First-principles data

Q: What does DFT-r2SCAN give for CaY₂Te₄ (calcium yttrium telluride) (Fd3̄m)?
A: The mass per unit volume is 4.49 g/cm³, the energy above the convex hull of competing phases is 75 meV/atom and the E_coh is 4.46 eV/atom.

Task: estimate the r2SCAN+rVV10 result for KSnCl₃ (potassium tin chloride) (Pnma).
Answer: mass per unit volume 3.19 g/cm³, energy above the convex hull of competing phases 1 meV/atom and E_coh 3.33 eV/atom

Task: estimate the DFT-r2SCAN result for Rh₄P₃Te₅ (R3).
Answer: mass per unit volume 8.03 g/cm³, energy above the convex hull of competing phases 78 meV/atom, E_coh 4.10 eV/atom and D(E_F) 0.44 per eV per atom

Task: estimate the DFT-r2SCAN result for CaLa₂PtGe₂ (calcium lanthanum platinum germanide) (Cmcm).
Answer: mass per unit volume 7.00 g/cm³, energy above the convex hull of competing phases 56 meV/atom, E_coh 4.88 eV/atom and D(E_F) 0.44 per eV per atom

Task: estimate the DFT-r2SCAN result for LuOs₂AlC (lutetium osmium aluminum carbide) (Cmcm).
Answer: mass per unit volume 12.79 g/cm³, energy above the convex hull of competing phases 100 meV/atom, E_coh 6.71 eV/atom and D(E_F) 0.82 per eV per atom

Task: estimate the r2SCAN+rVV10 result for AlB2-type ThAl₂.
Answer: mass per unit volume 6.80 g/cm³, E_coh 5.13 eV/atom and D(E_F) 0.156 per eV per atom
In experiments on it, the density is 6.85 g/cm³ (AlB2 type, powder, X-ray density).

Task: estimate the DFT-PBE result for BaPdSi₃ (barium palladium silicide) (I4mm).
Answer: mass per unit volume 5.43 g/cm³, energy above the convex hull of competing phases -34 meV/atom, E_coh 4.36 eV/atom and D(E_F) 0.37 per eV per atom

Task: estimate the DFT-r2SCAN result for Ba2ClF3 (P-3m1).
Answer: mass per unit volume 4.88 g/cm³, energy above the convex hull of competing phases 43 meV/atom and E_coh 5.18 eV/atom